DFT results

## tetragonal TaNi4P2 (001) [P42/mnm], 3.5 Å film
GAM results
remark: doubtful: it includes the strain energy of another functional's geometry
γ_surf: 2.1 J/m^2

## Fe4Pt3Pd2 [C2/m], (001) surface, 23.0 Å film
EAM (force field) results
γ_surf: 3.1 J/m^2

## HfPtSi2 [Pmn21], (010) surface, 5.7 Å film
r²SCAN results
γ_surf: 1.5 J/m^2

## hexagonal Y3Pd2Sn3 (10-10) [P-62m], 6.5 Å film
vdW-DF2 results
remark: doubtful: it includes the strain energy of another functional's geometry
γ_surf: 0.9 J/m^2